Simulation summary

Calculations on the Ge_{Si} defect in UFe₂CSi (No. 63) (16.7% Ge) with DFT-PBEsol yield a unit cell dimension a of 3.675 Å, a length of lattice vector b of 10.61 Å, a unit cell dimension c of 6.452 Å, an avg. dopant–NN distance (6 neighbors) of 2.351 Å and a per-atom volume change ΔV/V0 of 0.702 %. Calculations on the Sc_{Ga} defect in B1 GaN (1 in 16) with DFT-r2SCAN yield a unit cell dimension a of 4.237 Å, an avg. dopant–NN distance (6 neighbors) of 2.184 Å and a per-atom volume change ΔV/V0 of 1.461 %.